DFT results

crystal & symmetry & case & functional & remark & result \\
\hline
Cl-terminated Si$_{0.5}$Ge$_{0.5}$(100)-(2×1) (one Cl per dimer atom) & - & recoil ejection of SiCl from the surface, kick 25° from the outward normal at a random open azimuth to the group SiCl as a whole, which has 3 Si-Ge bonds to the surface and whose Si lies 2.03 Å below the highest atom, 1.22 nm² cell at 0 K & r²SCAN molecular dynamics & not checked against measurements & estimated outward kinetic energy of the ejected SiCl after a recoil of 7.851 eV 0.36 eV; estimated outward kinetic energy of the ejected SiCl after a recoil of 8.998 eV 1.51 eV \\
single Hf adatom at a close-packed step on vicinal Cu(100) & - & - & transition-state theory on PBEsol with r²SCAN+rVV10's prefactor & the same calculation in r2SCAN+rVV10 missed its lab check on barriers; the adatom is metastable, as it's lower once it enters or rearranges the surface & hopping rate per path for step descent at 25 °C 6.9e-13 s⁻¹; hopping rate per path for step descent at 100 °C 6e-08 s⁻¹; hopping rate per path for step descent at 250 °C 0.026 s⁻¹; hopping rate per path for step descent at 400 °C 34 s⁻¹ \\
wurtzite AlN & P6$_3$mc, hexagonal & substitutional Si on the Al site (SiAl), charge state -1, Cs symmetry & RPBE at r²SCAN's lattice & - & mean separation of the defect's silicon atom from 3 neighbouring nitrogen atoms 1.826 Å \\
θ-TaN & - & pair made of substitutional Re on the Ta site and a Ta vacancy (ReTa–VTa), ground-state configuration along the migration path & r2SCAN & a rival form or path lies close; not checked against measurements & lowest principal value of the force dipole tensor (positive when it dilates the crystal) -24.2 eV; P$_2$, elastic dipole tensor eigenvalue with P$_1$ ≤ P$_2$ ≤ P$_3$ (positive for expansion) -11.3 eV; P$_1$ (elastic dipole principal values ordered P$_1$ ≥ P$_2$ ≥ P$_3$, positive for dilatation of the crystal) -7.3 eV \\
Ir(acac)3* → Ir(acac)2* + acac* on B-precovered Ir(211) (2.2 B/nm²) & - & 1.82 nm² cell, acac: acetylacetonate & harmonic transition-state theory on RPBE//rev-vdW-DF2 & DFT didn't follow the whole path; may be too fast, as any rise to the separated fragments isn't counted & log10 k$_f$(200 °C) in s⁻¹ 0.8; log10 k$_f$(300 °C) in s⁻¹ 2.8; log10 k$_f$(400 °C) in s⁻¹ 4.2; reactive sticking coefficient at 300 °C (log10) -18.4 \\
monolayer ZrS2 on a polar monolayer of α-In2Se3-type In2Te3 & - & 2×2 on √3×√3 cells, rotated by 30°, the polar layer strained to fit & r²SCAN+rVV10 & not checked against measurements & biaxial strain of the α-In2Se3-type In2Te3 layer -1.82 %; magnitude of ΔV across a lone α-In$_2$Se$_3$-type In$_2$Te$_3$ layer on this lattice 1.028 V; biaxial strain ε applied to the ZrS$_2$ layer 0.00 % \\
CdSe:I (wurtzite, P63mc) with I_Se on 6.25% of the Se sublattice, 1.1×10²¹ cm⁻³ & - & regular array of uncharged dopant atoms, r2SCAN+rVV10-optimized cell of the undoped host, spin-orbit effects omitted & TASK on r²SCAN geometries & the same calculation in HSE06 missed its lab check & calculated band-gap change ΔE$_g$ for jellium electron doping of the pure host to the same carrier concentration -0.087 eV; absorption-edge blueshift for the pristine host with as many added electrons and a uniform compensating background 1.340 eV; Drude effective mass of the pure host with as many conduction electrons on a homogeneous positive background 0.468 mₑ; unscreened free-carrier plasma energy of the undoped crystal with as many electrons and a uniform neutralising background 1.80 eV \\
α-Al$_2$O$_3$ & - & pair made of substitutional Ga on the Al site and an O vacancy (GaAl–VO), spin magnetic moments of 0 and 1 μB in charge states 0 and -1, respectively & r²SCAN + one-dimensional multiphonon theory with HSE06 coupling & the carrier changes its orbital on the way; from an extrapolated curve; such values missed their lab check badly, and real capture can be far faster & direct NMP electron capture cross section, 300 K, charge state 0 6.3e-17 cm² \\
the reaction CNH2* → NH2* + C* on Sc/Si-terminated ScSi(010) (axes c < a < b) & - & - & r²SCAN+rVV10//rev-vdW-DF2 & not checked against measurements & reaction energy with each species adsorbed separately -0.96 eV \\
rutile GeO2 & P42/mnm & Cl migration by the vacancy mechanism, path: the lowest for long-range travel, on O's site, paired with a vacancy of O, charge +3 & r2SCAN & the pair may not be bound; a rival form or path lies close; not checked against measurements & lowest eigenvalue of the saddle-point elastic dipole tensor relative to the orientation-averaged ground state (positive for lattice expansion) -7.3 eV; middle principal value of the elastic dipole difference between the transition state and the orientational average of the ground state, positive for expansion 5.6 eV; largest eigenvalue of ΔP$_{ij}$ = P$_{ij}$(saddle) − ⟨P$_{ij}$(ground state)⟩ averaged over orientations (positive for lattice expansion) 11.2 eV \\
a-InGaO (In:Ga = 1:1) & - & O atom (neighbours Ga at 1.84 Å (which has 4 O), In at 2.11 Å (3 O), In at 2.13 Å (5 O); 1.97 Å from the defect) at an O vacancy with one H 3.4 Å away (charge -1; as H on metal; the missing O was bonded to 3 In and 1 Ga; the metals nearest to the vacant site are In at 1.5 Å, In at 2.0 Å, Ga at 2.2 Å, In at 3.3 Å and Ga at 3.6 Å) & r²SCAN ΔSCF & not checked against measurements; a learned potential made the glass; metals trap two of the electrons, and in HSE06 such forms are almost never as stable as charge +1; without the cell's charged background, about 0.2 eV higher per unit of positive charge & O 1s core-level shift (CLS) from the mean O binding energy in the pristine film -0.28 eV \\
reactant complex of the gas-phase oxidative addition Ir(acac)(CO) + GeH4 → IrH(GeH3)(acac)(CO) & - & singlet; acac: acetylacetonate & r²SCAN-D4//ωB97X-D3(BJ) & not checked against measurements & enthalpy relative to the separated reactants at 298 K -9.4 kJ/mol \\